ZrMnGe (P-62m, hexagonal); DFT (r2SCAN); absolute value of the spin polarization at EF 2 %; FM stabilisation energy against the most favourable competing order 95 meV per magnetic atom